Calculated properties

FrLiCuPo2 in I-4m2 was studied in PET-MAD-S 1.6 (machine-learned potential) (remark: doubtful: it relaxed to a cell whose proportions differ from the given one's by over 8%; without LO-TO splitting), where its highest zone-center phonon frequency equals 339 cm-1. Within r²SCAN+D3(BJ), TiMo3S6Te2 in P3m1, #156 (-1.5% biaxial strain parallel to (0001)) is found to have a volume of 19 Å³/atom. A15 vanadium-gallium was studied in LDA, where its density of states within about 0.2 eV of the Fermi level equals 1.802 states/eV per atom. Ca2SSe in R-3m, #166 (+1.5% uniaxial deformation along [0001]) was studied in r2SCAN, where its energy relative to the unstrained cell equals 1.337 meV/atom and its uniaxial stress, positive in tension equals 1.241 GPa.